formula & space group & theory & enthalpy of formation [eV per atom] & experiment \\
\hline
MnCa3AsF5 & P4/nmm, no. 129 & r2SCAN+U & -3.39 & - \\
ScZr2Fe & Cmcm & LDA & -0.12 & - \\
C2NS2 & P2/c, no. 13 & r2SCAN+D4 & 0.30 & - \\
UMnF6 & P21/m, no. 11 & r2SCAN+U & -3.61 & - \\
V6O13 (hexavanadium tridecaoxide) & Cm, no. 8 & r²SCAN & -2.53 & V6O13 (C2/m): formation enthalpy -1062 kcal/mol, or -2.424 eV/atom (298 K) \\
Ni2OF3 & Amm2, no. 38 & HSE06 & -1.99 & - \\
Mn2NaRbO4 & C2/m, no. 12 & r2SCAN+U+rVV10 & -1.94 & - \\
NbHSe2 & P63/mmc, no. 194 & vdW-DF-cx & -0.80 & - \\